Calculated properties

the aqueous cleavage of the Si-F bond of Si(OH)3-F by OH⁻, 4 further explicit waters, etchant at 1 mol/L, associative path
functional: r2SCAN-D4/SMD//B3LYP-D4
remark: this method missed its lab check
Δ‡G at 25 °C (greatest increase from the reactants or any preceding local minimum): 44.8 kJ mol⁻¹
log10 of the reaction rate per bond in 1/s from the Eyring equation at 25 °C with 1 M etchant: 4.9

one Cs atom on free-standing monolayer h-BN with a six-atom hole (one ring)
functional: rev-vdW-DF2 on r2SCAN+rVV10 geometries
remark: the same calculation in r2SCAN+rVV10 missed its lab check
binding strength at the deepest site, measured from the isolated atom (positive if bound): 2.90 eV
ΔETS for atom permeation, referenced to the gas-phase atom: -2.63 eV
lowest-energy-site energy with respect to an adatom on the pristine monolayer: -2.60 eV
saddle-point energy for permeation through the sheet, relative to an adatom on the pristine sheet: -2.33 eV

ordered Hf0.5Zr0.5O2 [P-1], Be_Zr, chemically ordered alloy
functional: DD-RSH-CAM
(2+/+) thermodynamic transition level above the valence band edge: 1.66 eV
(2+/+) thermodynamic transition level below the conduction band edge: 4.87 eV

GaN, V_Ga–In_Ga pair, charge 0, spin 3/2, about Cs symmetry, nucleus: In with 4 N at 2.06 to 2.15 Å, part of the defect, 3.22 Å from the atom with the most spin
functional: HSE06
e²Qq/h of ¹¹⁵In: -157 MHz
electric field gradient asymmetry parameter: 0.59
atomic spin population (Voronoi partitioning): -0.003 electrons
PAW-sphere s spin population of the atom: -0.003 electrons
p-projected spin magnetization within the atom's PAW sphere: -0.002 electrons
atomic d spin population ρd (PAW sphere): 0.002 electrons

amorphous In-Ga-O with In:Ga = 1:1, Ga atom (bonded to 4 O; 3.87 Å from the defect) at interstitial H (charge -1; as H on metal; nearest metals Ga at 1.8 Å, In at 1.9 Å, In at 3.0 Å, In at 3.6 Å and In at 3.7 Å)
functional: HSE06 on r2SCAN geometries
remark: such values missed their lab check; a learned potential made the glass; usually not the lowest form at this charge; includes a lasting rearrangement of the glass
⁷¹Ga C_Q: 26.4 MHz

Au(111) surface carrying 1.1 adsorbed oxygen atoms per nm², with no termination before adsorption, reaction H2O(g) → O(surface) + H2(g), 0.87 nm² surface cell
functional: RPBE//r2SCAN+rVV10
remark: r2SCAN+rVV10 missed its lab check
average reaction energy from zero to this coverage: 2.76 eV

clean silicon (001) 2×1 surface under an equibiaxial in-plane strain of +1.5%, reaction Ge (adatom) + Si (top layer) → Ge (top layer) + Si (adatom) (an adatom's exchange into the top layer), 2.44 nm² surface cell
functional: rev-vdW-DF2//r2SCAN+rVV10
remark: not checked against measurements; a bare dimer is flat rather than buckled in some state; a spin crossing wasn't calculated; its electronic state is in doubt; on this stretched face a flat dimer may be lower
E_act, greatest rise from an energy minimum to a first-order saddle point: 1.14 eV

AlN, Si_i, q = +4
functional: HSE06 (partly with r2SCAN force constants) + T-matrix
remark: not checked against measurements; the defect's scattering is probably a little low; a charged defect's resonance can depend on the cell's size; rough, as an atom is too loosely held to be harmonic
first (lowest) phonon-scattering resonance frequency, from phase shifts, whether sharp or broad: 1.8 THz

intact Al-O bond near the interface of a-Al2O3 on SnO(001), 0.4 Å into the amorphous Al2O3 from interface 1, total charge 0, reaction: Al-O + H2 → Al-H + H-O
functional: r2SCAN+rVV10 + harmonic transition-state theory
remark: one path at one site in one model; an end point may not be fully relaxed; may include a change elsewhere in the stack; only H's modes are counted, with one too many at the saddle; no tunnelling; not checked against measurements
ratio of forward rate constants for H and D, kf(H)/kf(D), at 125 °C: 1.4
ratio of forward rate constants for H and D, kf(H)/kf(D), at 400 °C: 1.2

monoclinic hafnium oxide, Tc incorporated on the Hf sublattice, charge 0, spin 3/2, about C1 symmetry, nucleus: O with 1 Tc at 1.97 Å and 2 Hf at 2.08 to 2.09 Å, 1.97 Å from the atom with the most spin
functional: HSE06
Fermi contact hyperfine coupling a_iso of ¹⁷O: -1.11 MHz
electron–nuclear dipolar coupling constant T for ¹⁷O (A∥ = A_iso + 2T): 2.96 MHz
eQV_zz/h at the ¹⁷O nucleus: -3.18 MHz
electric field gradient asymmetry parameter: 0.63
atomic spin population (Voronoi partitioning): 0.073 electrons
p-projected spin magnetization within the atom's PAW sphere: 0.034 electrons

clean InP(110), reaction Zn(C2H5)2(g) → ZnC2H5* + C2H5* (dissociative adsorption; ZnC2H5 goes to the P atom and C2H5 to the In atom) at two top atoms that face each other across a trough (bare In and bare P), 1.47 nm² cell
functional: r2SCAN+rVV10
remark: so low a frequency is only rough
lower bound on the magnitude of the unstable-mode frequency at the transition state: 185 1/cm

near-interface V_Ga for Si3N4 on polar-face Al0.25Ga0.75N, 3.9 Å into Al0.25Ga0.75N from interface 2, N-face Al0.25Ga0.75N (000-1) / Si3N4, 4-fold N coordination
functional: HSE06
remark: one site in one model; a nearby site is lower; a lower state of another sort isn't counted; the defect moves or rebonds away from this site; this method missed its lab check
thermodynamic charge transition level ε(-1/-2) referenced to the Al0.25Ga0.75N valence band maximum: 1.91 eV
energy from the -1/-2 defect transition level up to the Al0.25Ga0.75N CBM: 1.81 eV
defect level (-1/-2) above EV of a-Si3N4: 1.48 eV
trap level (-1/-2) below EC of a-Si3N4: 2.97 eV

polar tetragonal (P4mm) BaTiO3(001) slab between the (001) faces of two short-circuited platinum electrodes, TiO2-terminated, 17 cation planes thick, fcc Pt electrodes lattice-matched to the film, sharp monodomain model, top interface's terminal cations fully replaced by Sn, P up toward the top interface, cation planes numbered from the bottom (P-tail) interface
functional: r2SCAN+rVV10
remark: not checked against measurements
average atoms-in-molecules (AIM) charge per cation in cation layer 7: 2.28 e
average atoms-in-molecules (AIM) charge per cation in cation layer 8: 1.57 e
average atoms-in-molecules (AIM) charge per cation in cation layer 9: 2.28 e
average atoms-in-molecules (AIM) charge per cation in cation layer 10: 1.57 e
average atoms-in-molecules (AIM) charge per cation in cation layer 11: 2.28 e
average atoms-in-molecules (AIM) charge per cation in cation layer 12: 1.57 e

GaP, V_P–Si_Ga pair, charge +1, spin 1/2, about Cs symmetry, nucleus: Si with 3 P at 2.29 Å, part of the defect and with the most spin
functional: HSE06
remark: this charge is never the stable one
atomic spin population (Voronoi partitioning): 0.378 electrons
PAW-sphere s spin population of the atom: 0.068 electrons
p-projected spin magnetization within the atom's PAW sphere: 0.117 electrons
atomic d spin population ρd (PAW sphere): -0.001 electrons

amorphous Ga-Zn-O with Ga:Zn = 1:2, O atom (bonded to 1 Ga and 2 Zn; 2.79 Å from the defect) at an O vacancy holding one H (charge -1; as H on metal; the missing O was bonded to 1 Ga and 2 Zn; nearest metals Zn at 1.3 Å, Zn at 2.0 Å, Ga at 2.7 Å, Ga at 3.2 Å and Ga at 3.4 Å)
functional: r²SCAN
remark: such values missed their lab check; a learned potential made the glass; metals trap two of the electrons, and in HSE06 such forms are almost never as stable as charge +1
¹⁷O NMR quadrupolar coupling parameter C_Q: 4.59 MHz
quadrupolar asymmetry parameter ηQ: 0.51

reaction NH* → H* + N* on Al/Ni-terminated NiAl(110) precovered with 7.5 Al(CH3) per nm², surface cell area 0.94 nm²
functional: harmonic transition-state theory on RPBE//rev-vdW-DF2
remark: an adsorbed state may be short-lived; the barrier may be too high, as the path starts above the reactants' lowest state; the surface itself rearranges; the layer rearranges into a higher form than its reference, and a lower one may exist
log10(k1/s⁻¹), forward step, T = 200 °C: -14.2
log10(k1/s⁻¹), forward step, T = 300 °C: -9.4
log10(k1/s⁻¹), forward step, T = 400 °C: -5.9